compound, symmetry, theory, electron density of states mass [m_e], effective density of conduction states at 300 K [per cm³], distance to the next conduction band [eV], hole mass [m_e], hole density of states mass [m_e], effective density of valence states at 300 K [per cm³]
MgB4, Pnma, DFT-r2SCAN, 1.7, 5.8e+19, 0.00, 0.27, 0.38, 5.9e+18
HoYO2Te, "P21/m, no. 11", DFT-r2SCAN, 1.1, 3e+19, 0.00, 0.57, 2.1, 7.8e+19